Computed values

orthorhombic Sc5Te2 [Cmcm], nonmagnetic calculation
functional: r2SCAN meta-GGA
ΔEf: -0.74 eV atom⁻¹

tetragonal O4Pd2Y [I41/a]
functional: r2SCAN meta-GGA
ΔEf: -1.81 eV atom⁻¹

CaMg5 [P-62m]
functional: r2SCAN meta-GGA
ΔEf: -0.02 eV atom⁻¹

tetragonal InLa2O2 [I4/mmm]
functional: r2SCAN meta-GGA
ΔEf: -2.66 eV atom⁻¹

Nd3Ni2Al5 [P4/mbm]
functional: r²SCAN+rVV10
ΔEf: -0.55 eV atom⁻¹

tetragonal GeSn3 [P-4m2]
functional: r2SCAN meta-GGA
ΔEf: 0.04 eV atom⁻¹

orthorhombic lutetium manganite
functional: r²SCAN+U
ΔEf: -3.00 eV atom⁻¹

Li2Ca2P6O18·8H2O [P-1]
functional: r²SCAN+rVV10
ΔEf: -1.93 eV atom⁻¹

MoRu [Cmmm]
functional: r2SCAN meta-GGA
ΔEf: 0.01 eV atom⁻¹

orthorhombic CaZn2 [Imma]
functional: r2SCAN meta-GGA
ΔEf: -0.32 eV atom⁻¹
measured: formation enthalpy -22.5 kcal/mol (298 K)

tetragonal InNi2Zr2 [P4/mbm]
functional: r2SCAN meta-GGA
ΔEf: -0.55 eV atom⁻¹

orthorhombic N4YZr3 [Cmmm]
functional: r2SCAN meta-GGA
ΔEf: -1.94 eV atom⁻¹

HfRhZn [Cmcm]
functional: r2SCAN meta-GGA
ΔEf: -0.74 eV atom⁻¹

rhombohedral NiO6TeTi [R3]
functional: r²SCAN+U
ΔEf: -1.84 eV atom⁻¹

tetragonal Co4FeIn5 [P4/mmm]
functional: r2SCAN meta-GGA
ΔEf: 0.21 eV atom⁻¹

thortveitite-type scandium pyrogermanate [C2/m]
functional: r2SCAN meta-GGA
ΔEf: -2.75 eV atom⁻¹

hexagonal NPtV2 [P63/mmc]
functional: r2SCAN meta-GGA
ΔEf: -0.94 eV atom⁻¹

monoclinic As2Se2Te [C2/m]
functional: r2SCAN meta-GGA
ΔEf: -0.08 eV atom⁻¹

Ti4SiC2 [P63/mmc]
functional: r2SCAN meta-GGA
ΔEf: -0.79 eV atom⁻¹

tetragonal Al2MoZn [I-4m2]
functional: r2SCAN meta-GGA
ΔEf: -0.30 eV atom⁻¹

monoclinic Ca2MoO6Ta [P21/m]
functional: r²SCAN+U
ΔEf: -3.08 eV atom⁻¹

orthorhombic B8Mn3Mo3 [Pmm2]
functional: r2SCAN meta-GGA
ΔEf: -0.37 eV atom⁻¹

CsBaBi [Pnma]
functional: r²SCAN+rVV10
ΔEf: -0.93 eV atom⁻¹

hexagonal MoN2Zn [P63mc]
functional: r2SCAN meta-GGA
ΔEf: -0.43 eV atom⁻¹

monoclinic CuKMg3O12V3 [C2/c]
functional: r²SCAN+U
ΔEf: -2.51 eV atom⁻¹

MgCd2S3 [Imm2]
functional: r²SCAN+rVV10
ΔEf: -1.07 eV atom⁻¹

monoclinic Ga2Ge2O7 [P21/c]
functional: r2SCAN meta-GGA
ΔEf: -1.86 eV atom⁻¹

orthorhombic O5SrTi2 [Cmcm]
functional: r²SCAN+U
ΔEf: -3.34 eV atom⁻¹

triclinic Bi6O20SrV4 [P-1]
functional: HSE06 hybrid DFT
ΔEf: -1.95 eV atom⁻¹

monoclinic CrF4Na2 [P21/c]
functional: r²SCAN+U
ΔEf: -2.87 eV atom⁻¹

C14 Co2Nb [P63/mmc]
functional: r2SCAN meta-GGA
ΔEf: -0.07 eV atom⁻¹
measured: Co2Nb (Fd-3m): formation enthalpy -13.7 kcal/mol (298 K)

tetragonal La2MoO6 [I-42m]
functional: r2SCAN meta-GGA
ΔEf: -3.10 eV atom⁻¹